Computed values

| Compound | System | Theory | Remark | Result |
|---|---|---|---|---|
| sinoite (disilicon dinitride oxide) | diffusion of interstitial titanium, path: the lowest for long-range travel along one line, charge +2 | r2SCAN | a rival form or path lies close; the supercell may bias an open shell's anisotropy; not checked against measurements | lowest principal value of the saddle's elastic dipole less the ground state's orientation average (positive if it expands the crystal) 2.1 eV; middle principal value of the saddle's elastic dipole less the ground state's orientation average (positive if it expands the crystal) 3.0 eV; highest principal value of the saddle's elastic dipole less the ground state's orientation average (positive if it expands the crystal) 11.4 eV |
| clean Mo(110) | reaction Mo(C6H6)2 → C12H11Mo* + H* (by C-H scission), supercell area of 1.12 nm² | optB88-vdW//r²SCAN+rVV10 | r2SCAN+rVV10 missed its lab check on barriers; a structure isn't fully relaxed; crowded by its periodic images | transition-state energy (relative to the separated reactants) -2.63 eV |